Calculated properties

UHf3C4 [P4/nmm], (001) facet / RPBE / ΔE_N (RPBE): -1.27 eV